First-principles data

Neutral interstitial N (N$_{\mathrm{i}}$) in monoclinic Ti$_5$O (space group C2/c) (36-atom cell, Ti-rich) was studied in r²SCAN, where its defect formation energy equals -4.13 eV.

A neutral missing O atom (V$_{\mathrm{O}}$) (next to 2 Al and 1 Fe) in tetragonal AlFeO$_4$ (space group I4$_1$md) (36-atom cell, from the pure elements) was studied in WC (remark: not the ground state; doubtful: it includes the strain energy of another functional's geometry), where its defect formation energy equals 1.76 eV.

Within GGA-PBEsol, a neutral missing Al atom (V$_{\mathrm{Al}}$) (site 2 of 3) in tetragonal Al$_4$Au$_3$La$_2$Ge (space group P$\bar{4}$m2) (30-atom cell, from the pure elements) is found to have a defect formation energy of 2.29 eV.

Within r²SCAN, neutral Te on the Ag site (Te$_{\mathrm{Ag}}$) (6-fold site) in rhombohedral Ag$_3$Pt$_3$Te$_8$ (space group R$\bar{3}$m) (28-atom cell, from the pure elements) (remark: doubtful) is found to have a defect formation energy of 0.53 eV.

Within r²SCAN, a neutral missing Ti atom (V$_{\mathrm{Ti}}$) (14-fold site) in tetragonal CoMo$_2$Ti$_3$ (space group P4/mmm) (24-atom cell, from the pure elements) is found to have a defect formation energy of 3.60 eV.

Within rVV10, neutral W on the Se site (W$_{\mathrm{Se}}$) (site 1 of 4) in orthorhombic W$_3$TaSe$_8$ (space group Imm2) (24-atom cell, from the pure elements) is found to have a defect formation energy of 4.42 eV.

Within PET-MAD-S 1.6 (machine-learned potential), neutral Pd on the Ga site (Pd$_{\mathrm{Ga}}$) (4-fold site) in tetragonal AlGa$_3$Pd$_4$Sr$_2$ (space group P$\bar{4}$m2) (40-atom cell, from the pure elements) is found to have a defect formation energy of 0.50 eV.

Neutral Hf on the Ru site (Hf$_{\mathrm{Ru}}$) in cubic Ru$_3$HfC (space group Pm$\bar{3}$m) (40-atom cell, from the pure elements) was studied in r²SCAN, where its defect formation energy equals 1.18 eV.

Within GGA-PBEsol, a neutral missing Hf atom (V$_{\mathrm{Hf}}$) (11-fold site) in hexagonal Bi$_2$GaHf$_6$ (space group P$\bar{6}$2m) (27-atom cell, from the pure elements) is found to have a defect formation energy of 2.02 eV.

Within HSE, a neutral missing Ge atom (V$_{\mathrm{Ge}}$) (site 2 of 4) in monoclinic Ni$_5$Pt$_3$Ge$_5$Si$_3$ (space group Cm) (32-atom cell, from the pure elements) (remark: doubtful: it includes the strain energy of another functional's geometry) is found to have a defect formation energy of 1.66 eV.

Within PET-OMat-S (machine-learned potential), a neutral missing Ge atom (V$_{\mathrm{Ge}}$) in monoclinic SnCa$_2$GeSe$_4$ (space group P2/m) (32-atom cell, from the pure elements) is found to have a defect formation energy of 0.81 eV.

A neutral W vacancy in V6WGe (space group Pm-3) (32-atom cell, from the pure elements) was studied in AM05 (remark: doubtful: it includes the strain energy of another functional's geometry), where its defect formation energy equals 3.11 eV.